r²SCAN predicts that MnBaS6 (space group R-3) has a theoretical density of 3.61 g/cm³, a formation energy with respect to competing phases of 36 meV/atom and an E_coh per atom of 3.77 eV atom⁻¹.